Computed values

compound & symmetry & case & method & isomer shift against InSb (Sb) [mm/s] & quadrupole coupling (Sb) [mm/s] & field gradient Vzz (Sb) [×10²¹ V/m²] & field gradient's asymmetry (Sb) \\
\hline
EuAg$_{4}$Sb$_{2}$ (europium silver antimonide) & R$\bar{3}$m & Mössbauer hyperfine parameters of 121Sb & DFT (r2SCAN) & 0.76 & -1.93 & 4.39 & 0.00 \\